First-principles data

- Ni2Te3 (R-3): vdW-DF3-opt1 electronic density of states near the Fermi level (within about 0.2 eV) 0.561 states/eV per atom
- Hf2CrMoN2 (Amm2): PBEsol incompressibility 224 GPa
- SbOBr3 (C2/m): rev-vdW-DF2 volume 26.2 A^3/atom
- Ti4Mo3 (R-3m): r2SCAN electronic density of states near the Fermi level (within about 0.2 eV) 1.487 states/eV per atom, G_Hill 38.08 GPa, polycrystalline Young's modulus (Hill) 106.2 GPa, second-order elastic constant C11 227.5 GPa, second-order elastic constant C12 166.0 GPa, second-order elastic constant C13 138.6 GPa
- orthorhombic Al2W3O12: r2SCAN+D3(BJ)-ATM volume 15.2 A^3/atom
- AlMo (C2/m): r2SCAN Debye temperature from elastic constants 458.9 K
- MnAl2PbO6 (R3): GAM (remark: not the ground state) maximum atom-resolved spin moment 3.319 μB
- LaYBi2 (P4/mmm): r2SCAN softest optical mode frequency at q = 0 (negative if unstable) 48.21 cm⁻¹
- delafossite AgScO2 (R-3m): r2SCAN+D3(BJ) volume 13.6 A^3/atom
- Co4AgRu5 (P4/mmm), uniaxial strain ∥ [100]: +1%: r2SCAN (remark: doubtful) magnetization M 0.81 μB per atom
- Ca2CeIr (Cmcm): SevenNet-0 (machine-learned potential) volume 30.6 A^3/atom
- Ti3TaCu3 (R3m): SevenNet-0 (machine-learned potential) softest optical mode frequency at q = 0 (negative if unstable) 31.73 cm⁻¹